Calculated properties

| Crystal | Space group | Theory | Result |
|---|---|---|---|
| IrSiSe3 | No. 148 | HSE06 | computed direct band gap 1.63 eV; computed energy gap including spin-orbit interaction 1.58 eV |
| Ca3MgGa6O12(O2) | No. 8 | HSE06 | computed direct band gap 4.16 eV; ρ 3.61 g/cm³ |
| FrBO2 | No. 62 | HSE06 | computed direct band gap 4.87 eV |
| SrVTeO6 | No. 149 | HSE06 | computed direct band gap 3.06 eV |
| WMoO6 | P-6 | HSE06 | computed direct band gap 4.12 eV |
| NaTeOF5 | No. 85 | HSE06 | computed direct band gap 5.37 eV; computed energy gap including spin-orbit interaction 5.35 eV |
| La2ScAlO6 | No. 14 | HSE06 | computed direct band gap 5.93 eV |
| SrHfTeO6 | No. 149 | HSE06 | computed direct band gap 4.75 eV |